We ran r²SCAN+rVV10//rev-vdW-DF2 on the reaction Ru(CH2CHCH2)2(cod)* → Ru(CH2CHCH2)(CH2CCH2)(cod)* + H* on Ru(0001) precovered with 10.1 H per nm² (1.59 nm² cell, cod: 1,5-cyclooctadiene) (remark: the same calculation in rev-vdW-DF2 missed its lab check on clean surfaces' barriers; the search may have missed a lower arrangement of the layer; it binds differently on the clean surface) and found that its change in transition-state energy from the clean surface, with both energies relative to the gas is 0.80 eV.
We ran r²SCAN+rVV10//rev-vdW-DF2 on *(CH3)2NNH2 → *CH3N(CH2)NH2 + *H on (CH3)3CN*-precovered Mo(110), 2.9 (CH3)3CN* nm⁻² (slab area 1.75 × 10⁻¹⁴ cm² per cell) (remark: the same calculation in rev-vdW-DF2 missed its lab check on clean surfaces' barriers; the clean surface's cell may differ in width) and found that its change in transition-state energy from the clean surface, with both energies relative to the gas is 1.19 eV.